Calculated properties

PBE run on rock-salt CaTe (space group Fm-3m), neutral Ca interstitial, 32-atom cell finished: net μ_spin per cell = 0.001 μB, highest spin moment of any atom = 0.000 μB
r²SCAN+D4 run on wurtzite CdS (space group #186), Ag-on-Cd substitution, 1 out of 18 (remark: doubtful: the moment doesn't fit the electron count, so bands are partly filled on this k-mesh) finished: net μ_spin per cell = 0.778 μB, highest spin moment of any atom = 0.133 μB
PBE run on GaP (space group #166), neutral antisite Ga on the P sublattice, 28 atoms per supercell (remark: doubtful) finished: net μ_spin per cell = 0.145 μB, highest spin moment of any atom = 0.019 μB
r²SCAN run on monoclinic AlGaO3, Mg-on-Ga substitution, with 25% magnesium finished: net μ_spin per cell = 1 μB, highest spin moment of any atom = 0.173 μB
PBEsol run on 3C-CSi (space group #216), P-on-C substitution, 1 out of 16 (remark: doubtful) finished: net μ_spin per cell = 0.107 μB, highest spin moment of any atom = 0.002 μB
PBE+D3 run on HNa (space group #139), neutral Na vacancy defect, 32-atom supercell at +0.5% (001) epitaxial strain finished: net μ_spin per cell = 0.992 μB, highest spin moment of any atom = 0.037 μB
LDA run on C2SiTi (space group #156), neutral C vacancy defect (site 1 of 8), 48 atoms per supercell (remark: doubtful: the moment doesn't fit the electron count, so bands are partly filled on this k-mesh) finished: net μ_spin per cell = 1.027 μB, highest spin moment of any atom = 0.156 μB
r²SCAN+rVV10 run on AlSb (space group #119), neutral Al vacancy defect, 54-atom supercell at +1.6% (001) epitaxial strain (remark: doubtful: the moment doesn't fit the electron count, so bands are partly filled on this k-mesh) finished: net μ_spin per cell = 0.752 μB, highest spin moment of any atom = 0.056 μB
PBE run on O2SSc2 (space group #194), Hf-on-Sc substitution, 1 out of 12 (remark: doubtful) finished: net μ_spin per cell = 0.000 μB, highest spin moment of any atom = 0.000 μB
PBE run on AlInN2 (space group #156), Cd-on-In substitution (site 3 of 3), with 16.7% cadmium (remark: doubtful) finished: net μ_spin per cell = 0.103 μB, highest spin moment of any atom = 0.117 μB
LDA run on GeN8Si3Zn4 (space group #1), neutral N vacancy defect (site 2 of 8), 32 atoms per supercell finished: net μ_spin per cell = 0.998 μB, highest spin moment of any atom = 0.272 μB
AM05 run on AsAuNa2 (space group #63), neutral Au vacancy defect, 32 atoms per supercell (remark: doubtful) finished: net μ_spin per cell = 0.297 μB, highest spin moment of any atom = 0.046 μB
PBEsol run on wurtzite AlAs (space group P63mc), neutral Al vacancy, 36-atom cell (remark: doubtful) finished: net μ_spin per cell = 0.245 μB, highest spin moment of any atom = 0.031 μB
LDA run on tetragonal perovskite O3PbTi, Ga-on-Pb substitution, with 12.5% gallium finished: net μ_spin per cell = 1 μB, highest spin moment of any atom = 0.499 μB
LDA run on Cs2SnBr2I4 (space group I4/mmm), Te substituting for Br, 1 in 8 (remark: doubtful: the moment doesn't fit the electron count, so bands are partly filled on this k-mesh) finished: net μ_spin per cell = 1.25 μB, highest spin moment of any atom = 0.914 μB
PBE+D3(BJ) run on AlIn3S6 (space group #146), Sn-on-Al substitution, 1 out of 4 (remark: doubtful: the moment doesn't fit the electron count, so bands are partly filled on this k-mesh) finished: net μ_spin per cell = 0.682 μB, highest spin moment of any atom = 0.147 μB
r²SCAN+rVV10 run on Mo2S5Se3W2 (space group #156), neutral W vacancy defect (next to 6 S), 48 atoms per supercell (remark: doubtful: the moment doesn't fit the electron count, so bands are partly filled on this k-mesh) finished: net μ_spin per cell = 1.329 μB, highest spin moment of any atom = 0.100 μB
PW91 run on ClFNa6O8S2 (space group #225), neutral native Na interstitial, 36 atoms per supercell (remark: doubtful) finished: net μ_spin per cell = 0.141 μB, highest spin moment of any atom = 0.006 μB
PBEsol run on cubic perovskite O3SrTi, neutral Sr vacancy defect, 35 atoms per supercell (remark: doubtful) finished: net μ_spin per cell = 1.959 μB
PBE run on K2NiF4 (space group I4/mmm), neutral Ni vacancy, 28-atom cell finished: net μ_spin per cell = 0.000 μB, highest spin moment of any atom = 1.347 μB
PBEsol run on orthorhombic tridymite (O2Si) (space group #20), neutral Si vacancy defect, 36 atoms per supercell finished: net μ_spin per cell = 2 μB, highest spin moment of any atom = 0.575 μB
PBEsol run on Co6MoTa (space group #187), Ni-on-Co substitution (site 2 of 2), 1 out of 18 (remark: doubtful) finished: net μ_spin per cell = 1.675 μB
PBE run on MnS (space group #166), Br-on-S substitution, 1 out of 14 (remark: doubtful) finished: net μ_spin per cell = 0.000 μB, highest spin moment of any atom = 4.046 μB
PW91+U run on SnTi2O6 (space group C2), neutral H interstitial, 36-atom cell finished: net μ_spin per cell = 0.999 μB, highest spin moment of any atom = 0.350 μB